r2SCAN+D4 gives Li4Th2Bi2Te3 [R-3m] a density of 6.45 g/cm³ and an energy above the convex hull of competing phases of 87 meV per atom. r2SCAN+rVV10 predicts that RbNbOBr4 [C2] has a density of 4.34 g/cm³, an energy above the convex hull of competing phases of 2 meV per atom and a cohesive energy of 4.05 eV/atom. r2SCAN+rVV10 gives Hg2P2Se6 [C2/c] a density of 5.72 g/cm³, an energy above the convex hull of competing phases of 26 meV per atom and a cohesive energy of 2.63 eV/atom. When Hg2P2Se6 (monoclinic, C2/c) is measured, the density is 6.2 g/cm³ (calculated from X-ray cell). DFT-r2SCAN predicts that Mg6O5(O2) [P-3m1] has a density of 3.50 g/cm³, an energy above the convex hull of competing phases of 63 meV per atom and a cohesive energy of 5.00 eV/atom. DFT-r2SCAN predicts that TiCoCu2 [Pmmn] has a density of 8.03 g/cm³, an energy above the convex hull of competing phases of 99 meV per atom, a cohesive energy of 4.41 eV/atom and an electronic DOS g(EF) of 0.37 per eV per atom. r2SCAN+U+rVV10 gives CaNi3O6 [P63/m] a density of 4.48 g/cm³ and an energy above the convex hull of competing phases of 27 meV per atom. DFT-r2SCAN gives Ca3La3Os2O12 [P1] a density of 6.79 g/cm³, an energy above the convex hull of competing phases of 25 meV per atom and a cohesive energy of 6.21 eV/atom. DFT-r2SCAN gives RaSc2Os [R-3m] a density of 6.86 g/cm³, an energy above the convex hull of competing phases of 425 meV per atom and a cohesive energy of 4.31 eV/atom. r2SCAN+U gives LiMn2(PO4)2·2H2O [P1] a density of 3.01 g/cm³ and an energy above the convex hull of competing phases of 19 meV per atom. r2SCAN+rVV10 predicts that ZrNb2S7 [P21/m] has a density of 4.02 g/cm³, an energy above the convex hull of competing phases of 37 meV per atom, a cohesive energy of 5.38 eV/atom and an electronic DOS g(EF) of 0.25 per eV per atom. DFT-r2SCAN predicts that Pd18P23S13 [P1] has a density of 5.16 g/cm³, an energy above the convex hull of competing phases of 26 meV per atom, a cohesive energy of 4.00 eV/atom and an electronic DOS g(EF) of 0.15 per eV per atom. DFT-r2SCAN predicts that Fe23B6 [Cmmm] has a density of 7.54 g/cm³, an energy above the convex hull of competing phases of 34 meV per atom, a cohesive energy of 5.10 eV/atom and an electronic DOS g(EF) of 0.59 per eV per atom. As measured, Fe23B6 (cubic, Fm-3m) has a density of 7.38 g/cm³. DFT-r2SCAN gives La2NiSi2 [Cmcm] a density of 5.76 g/cm³, an energy above the convex hull of competing phases of 154 meV per atom, a cohesive energy of 5.00 eV/atom and an electronic DOS g(EF) of 0.60 per eV per atom. DFT-r2SCAN predicts that CaN8 [Im-3m] has a density of 1.47 g/cm³, an energy above the convex hull of competing phases of 39 meV per atom, a cohesive energy of 4.68 eV/atom and an electronic DOS g(EF) of 0.43 per eV per atom. DFT-r2SCAN predicts that Ir2TiAl [P4/mmm] has a density of 13.36 g/cm³, an energy above the convex hull of competing phases of 79 meV per atom, a cohesive energy of 6.63 eV/atom and an electronic DOS g(EF) of 0.33 per eV per atom. rev-vdW-DF2 gives SrH2S4 [P21/c] a density of 2.66 g/cm³. DFT-r2SCAN predicts that InV3O9 [P-6c2] has a density of 2.77 g/cm³, an energy above the convex hull of competing phases of 29 meV per atom and a cohesive energy of 5.59 eV/atom. r2SCAN+rVV10 gives Cs2ZnSnSe4 [I-42m] a density of 5.05 g/cm³ and a cohesive energy of 3.20 eV/atom. r2SCAN+rVV10 predicts that Ta2Ni10PoTeSe2 [Amm2] has a density of 9.44 g/cm³, a cohesive energy of 5.04 eV/atom and an electronic DOS g(EF) of 0.442 per eV per atom. r2SCAN+U predicts that Ni3MnO4 [Pm-3m] has a density of 6.37 g/cm³ and an energy above the convex hull of competing phases of 41 meV per atom. DFT-r2SCAN gives LaNi4B [P6/mmm] a density of 8.26 g/cm³, an energy above the convex hull of competing phases of -2 meV per atom, a cohesive energy of 5.17 eV/atom and an electronic DOS g(EF) of 0.40 per eV per atom. r2SCAN+rVV10 predicts that Ag2GeTe2S [Cmc21] has a density of 5.82 g/cm³, an energy above the convex hull of competing phases of 59 meV per atom and a cohesive energy of 3.17 eV/atom. DFT-r2SCAN predicts that V4Mn5Co [P2/m] has a density of 7.06 g/cm³, an energy above the convex hull of competing phases of 196 meV per atom, a cohesive energy of 3.98 eV/atom and an electronic DOS g(EF) of 0.70 per eV per atom. DFT-r2SCAN predicts that KBaB3O6 [P6322] has a density of 3.39 g/cm³ and a cohesive energy of 6.21 eV/atom. r2SCAN+U gives ZnFe5O9 [P21/c] a density of 5.35 g/cm³ and an energy above the convex hull of competing phases of 47 meV per atom. r2SCAN+rVV10 predicts that Li8Cd2As2Se3 [R-3m] has a density of 3.89 g/cm³, an energy above the convex hull of competing phases of 23 meV per atom and a cohesive energy of 3.05 eV/atom. DFT-r2SCAN gives Sc2SnO2 [I4/mmm] a density of 4.68 g/cm³, an energy above the convex hull of competing phases of 82 meV per atom, a cohesive energy of 6.08 eV/atom and an electronic DOS g(EF) of 0.17 per eV per atom. r2SCAN+U predicts that CeP2O7 [P212121] has a density of 3.16 g/cm³ and an energy above the convex hull of competing phases of -11 meV per atom. DFT-r2SCAN gives B2AsP [P3m1] a density of 4.18 g/cm³, an energy above the convex hull of competing phases of 49 meV per atom and a cohesive energy of 4.90 eV/atom. DFT-r2SCAN predicts that SrSc2S4 [Cmcm] has a density of 3.34 g/cm³ and a cohesive energy of 5.38 eV/atom. DFT-r2SCAN predicts that Ir3PdSb4 [P63/mmc] has a density of 12.26 g/cm³, a cohesive energy of 4.74 eV/atom and an electronic DOS g(EF) of 0.46 per eV per atom. DFT-r2SCAN predicts that Na6MgAl4SnO12 [C2] has a density of 4.01 g/cm³ and a cohesive energy of 5.05 eV/atom.